Computed values

Formula	System	Method	Remark	Result
gaseous W(CO)2(NH3)	name: amminedicarbonyltungsten	ωB97M-V//ωB97X-D3(BJ)	not checked against measurements	vertical ionization energy 6.50 eV; adiabatic ionisation potential (AIP) 6.23 eV; adiabatic electron affinity EA_ad 0.67 eV; E(neutral) − E(anion) at the anion's equilibrium geometry 1.03 eV
gaseous Mo(NMe2)2	name: bis(dimethylamido)molybdenum	PBE0-D3(BJ)//ωB97X-D3(BJ)	not checked against measurements	vertical ionization energy 6.42 eV; adiabatic ionisation potential (AIP) 5.78 eV; vertical first electron affinity 0.21 eV; adiabatic electron affinity EA_ad 0.31 eV; E(neutral) − E(anion) at the anion's equilibrium geometry 0.30 eV
gaseous Hf(OMe)4(NHMe2)	name: (dimethylamine)tetramethoxohafnium	ωB97M-V//ωB97X-D3(BJ)	not checked against measurements	vertical ionization energy 9.26 eV
gaseous SbO2	name: antimony dioxide	ωB97M-V//ωB97X-D3(BJ)	not checked against measurements	vertical ionization energy 10.31 eV; vertical first electron affinity 3.20 eV; adiabatic electron affinity EA_ad 3.47 eV; E(neutral) − E(anion) at the anion's equilibrium geometry 3.58 eV
gaseous HCNH	name: iminomethyl radical	B2GP-PLYP-D3(BJ)//ωB97X-D3(BJ)	not checked against measurements	vertical ionization energy 8.70 eV; E(neutral) − E(anion) at the anion's equilibrium geometry 0.72 eV
gaseous V(SiH3)Cl3	name: trichloro(silyl)vanadium	PBE0-D3(BJ)//ωB97X-D3(BJ)	not checked against measurements	vertical ionization energy 8.86 eV; adiabatic ionization energy (AIE) including structural rearrangement of the cation 7.47 eV; vertical first electron affinity 2.92 eV; adiabatic electron affinity EA_ad 3.55 eV; E(neutral) − E(anion) at the anion's equilibrium geometry 3.98 eV
gaseous BF(NH2)2	name: diaminofluoroborane	PBE0-D3(BJ)//ωB97X-D3(BJ)	-	vertical ionization energy 9.55 eV
gaseous MoCl5(OH)	name: pentachloro(hydroxo)molybdenum	PBE0-D3(BJ)//ωB97X-D3(BJ)	not checked against measurements	vertical ionization energy 10.57 eV; adiabatic ionization energy (AIE) including structural rearrangement of the cation 9.02 eV; vertical first electron affinity 4.25 eV; adiabatic electron affinity EA_ad 4.54 eV; E(neutral) − E(anion) at the anion's equilibrium geometry 4.66 eV
gaseous CoH(chd)	name: (1,3-cyclohexadiene)hydridocobalt	PBE0-D3(BJ)//ωB97X-D3(BJ)	not checked against measurements	vertical ionization energy 7.49 eV; adiabatic ionization energy (AIE) including structural rearrangement of the cation 6.70 eV; vertical first electron affinity 0.19 eV
gaseous MnCl(CO)4	name: tetracarbonylchloromanganese	ωB97M-V//ωB97X-D3(BJ)	not checked against measurements; the double hybrid and the other functionals disagree	vertical ionization energy 8.90 eV
gaseous SiEtF2	name: ethyldifluorosilicon	r2SCAN-D4//ωB97X-D3(BJ)	not checked against measurements	vertical ionization energy 8.70 eV; adiabatic ionisation potential (AIP) 7.61 eV; vertical first electron affinity 0.74 eV; E(neutral) − E(anion) at the anion's equilibrium geometry 1.94 eV
gaseous GeCl2(C2H4)	name: dichloro(ethylene)germanium	ωB97M-V//ωB97X-D3(BJ)	not checked against measurements	vertical ionization energy 9.58 eV; adiabatic ionisation potential (AIP) 8.93 eV; vertical first electron affinity 0.36 eV; adiabatic electron affinity EA_ad 1.32 eV; E(neutral) − E(anion) at the anion's equilibrium geometry 2.59 eV
gaseous ReO2Br	name: bromodioxorhenium	PBE0-D3(BJ)//ωB97X-D3(BJ)	not checked against measurements	vertical ionization energy 9.67 eV; adiabatic ionisation potential (AIP) 9.51 eV; vertical first electron affinity 2.29 eV; adiabatic electron affinity EA_ad 2.50 eV; E(neutral) − E(anion) at the anion's equilibrium geometry 2.68 eV
gaseous GaCl2(SMe)	name: dichloro(methanethiolato)gallium	PBE0-D3(BJ)//ωB97X-D3(BJ)	not checked against measurements	vertical ionization energy 9.69 eV; adiabatic ionisation potential (AIP) 9.28 eV; vertical first electron affinity 0.17 eV; adiabatic electron affinity EA_ad 1.51 eV; E(neutral) − E(anion) at the anion's equilibrium geometry 2.68 eV
gaseous MnOCl	name: chlorooxomanganese	r2SCAN-D4//ωB97X-D3(BJ)	not checked against measurements	vertical ionization energy 10.01 eV; vertical first electron affinity 2.53 eV; adiabatic electron affinity EA_ad 2.71 eV; E(neutral) − E(anion) at the anion's equilibrium geometry 2.81 eV
gaseous c-C4H2F4	name: 3,3,4,4-tetrafluorocyclobutene	CCSD(T)//ωB97X-D3(BJ)	-	vertical ionization energy 12.07 eV; adiabatic electron affinity EA_ad -0.04 eV